Calculated properties

| Compound | Space group | Functional | B0 [GPa] |
|---|---|---|---|
| AgScTe2 | P3m1 | r2SCAN+rVV10 | 54 |